Calculated properties

Formula	Space group	System	Theory	Remark	Result
RhPd15Cu4	P4/mmm	-	r²SCAN with spin–orbit coupling	-	mL(Rh) with spins along the c direction 0.101 μ_B; Rh orbital moment for magnetization along the a axis 0.117 μ_B
Hf5Ga3 contact to AlGaAs2(001)	-	-	r²SCAN	-	interfacial energy σ 0.26 J/m²
Cu2MgSiTe3S	Cm	-	GW (G0W0@r²SCAN)	-	theoretical minimum vertical gap between the valence and conduction bands 1.90 eV; theoretical electronic band gap Eg with SOC included 1.82 eV; theoretical smallest direct gap including spin–orbit coupling (SOC) 1.82 eV
V4Mn3Ni	Pmmm	-	r²SCAN with spin–orbit coupling	-	magnetocrystalline anisotropy K 0.35 MJ/m³; magneto-crystalline anisotropy energy E_MCA 0.032 meV per magnetic atom
K4UO5	P-1	-	r²SCAN with spin–orbit coupling	The holes are so heavy that they may hop rather than move in bands, which the calculation assumes	relaxation-time-normalized electrical conductivity of the undoped crystal along its most conductive axis at 900 K 5.3e-06 ×10¹⁸ per Ω m s; second-largest eigenvalue of the σ/τ tensor at zero doping and 900 K 1.8e-06 ×10¹⁸ per Ω m s; undoped electrical conductivity over relaxation time along the third principal axis at 900 K 1.1e-06 ×10¹⁸ per Ω m s
BaZn3V2O8(OH)2	R-3m	Mo on V's site, in the growth that favours it most	r²SCAN with HSE06 band edges	further charges may be stable; By its imaginary polar vibration the perfect crystal would distort at 0 K, and these numbers are for the undistorted form	midgap formation energy -0.09 eV
IrPTe	P213	193Ir Mössbauer spectrum	r²SCAN	-	Ir quadrupole splitting -0.93 mm/s; principal EFG component Vzz at the Ir site -6.05 ×10²¹ V/m²; quadrupole asymmetry parameter for iridium 0.00
MnN	F-43m	-	r²SCAN	With all its spins parallel, the crystal lies 151 meV per spin above this order in r2SCAN, which is far more than in the model. So its spins don't follow the model, and none of these values can be relied on	Weiss constant θ 289 K
rhombohedral MoS2(0001)/orthorhombic FeSe2(001) stack	-	-	r²SCAN+rVV10 with HSE06 band edges	-	valence band step from the substrate to the film -0.08 eV; conduction band step from the substrate to the film -0.22 eV
MnRhSe4	P2/m	-	r²SCAN with spin–orbit coupling	-	Mn orbital moment for magnetization along [1 0 0.07] 0.025 μ_B; μ_orb of Mn (spins ∥ b) 0.024 μ_B
SrCuSb	P63/mmc	substitutional O impurity at the Sb site (O_{Sb})	HSE06	-	E(0/1-) - E_VBM 0.08 eV; E_CBM - E(0/1-) 0.32 eV
cubic FeV2O4	-	-	r²SCAN0	-	theoretical energy band gap 3.2 eV
CaAuGa4	Cmcm	197Au Mössbauer spectrum	r²SCAN	-	Au quadrupole splitting 0.49 mm/s; principal EFG component Vzz at the Au site 4.62 ×10²¹ V/m²; quadrupole asymmetry parameter for gold 0.09
YNi2Si	Pnma	neutral Si vacancy (V_{Si}), Si-rich	r²SCAN	ends as Ni on Si's site beside a vacancy of Ni	total moment difference (final − initial) 0.0 μ_B
C2/c Bi2Se3O10(11-1) on P3121 Te(10-10)	-	-	r²SCAN+rVV10 with HSE06 band edges	this method missed its lab check	conduction band step from the substrate to the film 0.92 eV
TiMn2GaC2	P63/mmc	-	r²SCAN with spin–orbit coupling	-	magnetocrystalline anisotropy K 0.014 MJ/m³; magneto-crystalline anisotropy energy E_MCA 0.0028 meV per magnetic atom